First-principles data

NaAc(CO₃)₂ [Pmc2₁, #26] was studied in DFT-r2SCAN, where its distance between the nearest carbon and oxygen atoms equals 1.28 Å, its distance between the nearest sodium and oxygen atoms equals 2.39 Å and its distance between the nearest actinium and oxygen atoms equals 2.61 Å.